Calculated properties

gallium vanadium oxide (GaV2O6) [No. 8]
functional: r²SCAN+U
total magnetic moment per atom: 0.11 μB per atom

Ba-La-Pt compound Ba2LaPt [No. 38]
functional: r²SCAN+rVV10
total magnetic moment per atom: 0.04 μB per atom

sodium strontium plutonium fluoride (Na2SrPuF8) [No. 119]
functional: r²SCAN+U
total magnetic moment per atom: 0.33 μB per atom

BaZnCo2F8 [P-1]
functional: r²SCAN+U
total magnetic moment per atom: 0.00 μB per atom

C16H34Cu2N8O2PtS4 [No. 2]
functional: r²SCAN+rVV10
total magnetic moment per atom: 0.03 μB per atom

thallium copper oxide (TlCu2O4) [No. 15]
functional: r2SCAN
total magnetic moment per atom: 0.00 μB per atom

cesium rubidium manganese chloride (CsRbMnCl4) [No. 11]
functional: r²SCAN+U+rVV10
total magnetic moment per atom: 0.00 μB per atom

RhCaP2O7 [No. 74]
functional: r2SCAN
total magnetic moment per atom: 0.03 μB per atom

bismuth magnesium iron oxide (BiMgFeO5) [No. 14]
functional: r²SCAN+U
total magnetic moment per atom: 0.00 μB per atom

AmI3 (americium triiodide) [No. 148]
functional: r²SCAN+rVV10
total magnetic moment per atom: 1.50 μB per atom

Cr-Rh compound CrRh5 [No. 65]
functional: r2SCAN
total magnetic moment per atom: 0.16 μB per atom

Mn-Pd-Al compound MnPd9Al2 [No. 123]
functional: r2SCAN
total magnetic moment per atom: 0.37 μB per atom